| Formula | Symmetry | System | Theory | Remark | Energy of substitution [eV] |
|---|---|---|---|---|---|
| CuAl5 | P4/mmm | Ga substituting for Al (site 1 of 3), 1 in 20 | PBEsol | - | 0.03 |
| barium rhodium bismuth nitride (Ba2RhBiN) | P4/mmm | O on the N site, 1-in-6 replacement | PBEsol | - | -2.41 |
| magnesium lead tin sulfide (MgPb3Sn2S6) | P3m1 | Ge on the Pb site (site 1 of 3), 1-in-9 replacement | LDA | doubtful: it includes the strain energy of another functional's geometry | 0.95 |
| manganese cobalt germanide (Mn2CoGe) | F-43m | Mg on the Co site, 1-in-8 replacement | PBEsol | doubtful | 1.70 |
| wurtzite-stannite HgCu2GeS4 | - | Ga on the Ge site, 1-in-4 replacement | PBEsol | - | -0.64 |
| G-phase Al12Mn | - | Zn on the Al site, 1-in-24 replacement | optPBE-vdW | doubtful: it includes the strain energy of another functional's geometry | 0.21 |
| hafnium sulfide (HfS3) | P21/m | Zn on the S site (site 2 of 3), 1-in-24 replacement | optB88-vdW | doubtful: it includes the strain energy of another functional's geometry | 0.99 |
| zirconium niobium carbide (Zr5NbC5) | C2/m | Mo on the Zr site (site 1 of 3), 1-in-15 replacement | r2SCAN+D3(BJ)-ATM | doubtful: it includes the strain energy of another functional's geometry | 1.69 |
| iron gallium phosphide (Fe5GaP) | P4/mmm | Ni on the Fe site (12-fold site), 1-in-20 replacement | HSE06 | - | -0.27 |
| tetragonal MoGe2 | - | Au on the Ge site, 1-in-18 replacement | r2SCAN-L | doubtful: it includes the strain energy of another functional's geometry | 1.61 |
| Cr-Ni compound CrNi5 | P-62m | Pd on the Ni site (next to 3 Cr and 9 Ni), 1-in-30 replacement | r2SCAN+rVV10 | doubtful: it includes the strain energy of another functional's geometry | 0.21 |
| SnTaS3Se | P3m1 | P on the S site (site 2 of 3), 1-in-12 replacement | r2SCAN+D3(BJ) | doubtful | 2.04 |
| Sc-Fe-Al compound Sc2Fe3Al | P63/mmc | Y on the Sc site, 1-in-12 replacement | PBEsol | - | 0.64 |
| strontium tin oxide (SrSnO3) | Imma | K on the Sr site, 1-in-6 replacement | MS1 | doubtful: it includes the strain energy of another functional's geometry | 4.84 |
| rock salt ScSe | Fm-3m | Bi on the Sc site, 1-in-16 replacement | r2SCAN-L | doubtful: it includes the strain energy of another functional's geometry | 5.31 |
| TiTaRu2 | Cmmm | Hf substituting for Ti (site 2 of 2), 1 in 6 | r2SCAN+D3(BJ) | - | 0.22 |
| AgC2N3 | Pnma | Mo on the Ag site, 1-in-8 replacement | r²SCAN | - | 1.84 |
| cubic PdSe2 | - | Sn on the Pd site, 1-in-8 replacement | optB88-vdW | doubtful: it includes the strain energy of another functional's geometry | 0.55 |
| yttrium copper oxide (Y3CuO6) | P-1 | Sc on the Y site (6-fold site), 1-in-9 replacement | r²SCAN | - | 0.22 |
| WC-type TaN | - | Re on the Ta site, 1-in-18 replacement | r2SCAN+rVV10 | - | 3.79 |
| CsCl-type RuSi | - | In on the Si site, 1-in-16 replacement | r²SCAN | - | 1.83 |
| hexagonal LaBr3 | - | Cl on the Br site, 1-in-18 replacement | PBEsol | - | -0.37 |
| Ge7SSe2Te4 | Cm | As on the Te site (site 2 of 4), 1-in-12 replacement | rMS-RPBEl | doubtful: it includes the strain energy of another functional's geometry | 0.75 |
| ordered PbS0.625Se0.375 | Pm | Cl on the S site (site 2 of 5), 1-in-10 replacement | LDA | - | -0.25 |